First-principles data

r2SCAN run on Co5Si3Zr (P63/m) finished: bulk modulus B = 211 GPa
r2SCAN+rVV10 run on AgMg2GeSe4 (I-42m) finished: elastic modulus c11 = 62.7 GPa, elastic modulus c12 = 46.5 GPa, elastic modulus c13 = 45.0 GPa, elastic modulus c33 = 51.4 GPa, elastic modulus c44 = 9.4 GPa, elastic modulus c66 = 9.6 GPa
r2SCAN run on P5Sc6 (C2/m) finished: n(Sc 3d) per atom summed over filled states = 1.8, occupied Sc 3d band center relative to the Fermi level = -2.55 eV, n(P 3p) per atom summed over filled states = 4.1, occupied P 3p band center relative to the Fermi level = -3.07 eV
r2SCAN run on MgO6PtY2 (P21/c) finished: electron effective mass along the b axis = 1.6 m0, electron effective mass at 10° from the normal to the ab plane = 4.3 m0, effective electron mass at 10° to the a direction = 4.5 m0
r2SCAN run on Al2LaRh (Cmcm) finished: bulk modulus B = 80 GPa
r2SCAN run on Ni4P4VZr4 (I4/m) finished: mean imaginary dielectric constant ε₂ due to interband transitions at wavelengths of 800 to 2500 nm = 33
r2SCAN run on AlFe4Ir2Si (P-4m2) finished: Fe 3d contribution to N(E_F) in states per eV per Fe atom = 0.61, Ir 5d contribution to N(E_F) in states per eV per Ir atom = 0.45, Al 3p contribution to N(E_F) in states per eV per Al atom = 0.15, Si 3p contribution to N(E_F) in states per eV per Si atom = 0.16
r2SCAN run on Ga2La2YZn2 (R-3m) finished: main component V_zz of the EFG tensor at Zn = 5.00 ×10²¹ V/m², (V_xx − V_yy)/V_zz at the Zn site = 0.00, magnitude of the Zn quadrupole coupling constant = 14.7 MHz, highest-frequency Zn NQR line = 4.42 MHz, main component V_zz of the EFG tensor at Ga = 1.90 ×10²¹ V/m², (V_xx − V_yy)/V_zz at the Ga site = 0.00